NaAgF4 (Fmmm, No. 69), potassium dopant on a sodium site, substituted fraction x = 1/4 by RS-DDH (remark: doubtful) -> calculated widest DOS gap near the Fermi level EF 5.090 eV
CaAg2Sn2 (Fmmm, No. 69) by PBEsol -> density of states N(E) averaged over approximately EF ± 0.4 eV 0.360 states/eV per atom
RuPb8 (P-62m, No. 189) by rev-vdW-DF2 -> density of states N(E) averaged over approximately EF ± 0.4 eV 0.575 states/eV per atom
BaCoRhGe2 (I-4m2, No. 119) by r2SCAN -> formation enthalpy -0.56 eV/atom
Al2NP (Pmn2_1, No. 31), neutral native nitrogen interstitial, vs. pure elements, 32 atoms/cell by HSE06 (remark: doubtful: it includes the strain energy of another functional's geometry) -> energy of formation 0.89 eV
Nb6WRh (I4/mmm, No. 139), (100)-oriented surface, slab thickness = 4.6 Å by HSE12 -> density of states N(E) averaged over approximately EF ± 0.2 eV 0.800 states/eV per atom
ordered VZn1.5Hg0.5Ga (Fmmm, No. 69) by r2SCAN -> S-wave velocity of the polycrystalline material 2.811 km s⁻¹, Debye characteristic temperature from elastic data 379.9 K
Ni2As (Fm-3m, No. 225), (111)-oriented surface, slab thickness = 15.6 Å by HSE06 (remark: doubtful: it includes the strain energy of another functional's geometry) -> γ_surf 0.82 J/m2
W2TiSi2C5 (R3m), neutral W-on-Si antisite (site 1 of 2), 40-atom cell by r2SCAN -> density of states N(E) averaged over approximately EF ± 0.4 eV 0.361 states/eV per atom
Hf2ZnC (R-3m, No. 166), (11-20)-oriented surface, slab thickness = 8.1 Å by r2SCAN+D3(BJ) -> γ_surf 2.71 J/m2
Ti2Ir9Ni (P4/mmm, No. 123) by HSE06 -> density of states N(E) averaged over approximately EF ± 0.4 eV 0.643 states/eV per atom
Al3Ga3PAs5 (R3, No. 146) by GFN1-xTB (tight binding) -> Debye characteristic temperature from elastic data 318.1 K
ScNbO4 (I4_1/a, No. 88) by LAK -> electron band mass 1.89 m_e
Hg2As3Br (C2/c, No. 15), gallium dopant on a mercury site, substituted fraction x = 1/12 by TM (remark: doubtful: it includes the strain energy of another functional's geometry) -> substitution energy E_sub 0.18 eV
Ti2Nb2CN3 (P4mm), neutral Nb vacancy (next to 4 C and 2 N), 32-atom cell, from the pure elements by r2SCAN -> energy of formation 3.27 eV
AgTlS (Pnma) by PBEsol -> mean atomic volume 23.0 Å^3/atom